At the DFT (r2SCAN) level, LiHSe (lithium hydroselenide) (Cc, No. 9) (-0.8% uniaxial strain along [001]) shows a volume of 18.2 Å³/atom. At the PET-OMAD-S+D3(BJ) (machine-learned potential) level, MgPbSSe (C2/m, No. 12) shows a volume of 21.9 Å³/atom. According to PBE0-1/3, sodium indium gallium selenide (Na2InGaSe4) (I-4, No. 82) (at 0.5 GPa) has a volume of 27.9 Å³/atom. At the vdW-DF3-opt1 level, hafnium titanium telluride (HfTi2Te6) (P-31m, No. 162) shows a volume of 27.2 Å³/atom.